- Y6ThSe8 in Cmmm: DFT (r2SCAN) calculated band gap 0.00 eV
- NaSi13C12H9 in P1: evGW0 calculated band gap 4.60 eV
- Cs2Mg2O12S3 in P2_13: hybrid DFT (HSE06) calculated band gap 7.90 eV
- NNa2Rh in Immm: DFT (r2SCAN) calculated band gap 0.00 eV
- K2S4SbSeV in Pnma: an optimally tuned hybrid with spin-orbit coupling calculated band gap 2.95 eV
- As2Li3O9Sb in P-3: DD-r2SCANH with spin-orbit coupling calculated band gap 6.74 eV
- SrPdSe in F-43m: hybrid DFT (HSE06) calculated band gap 0.61 eV
- NaTl4In5Se10 in I4/m: hybrid DFT (HSE06) calculated band gap 1.51 eV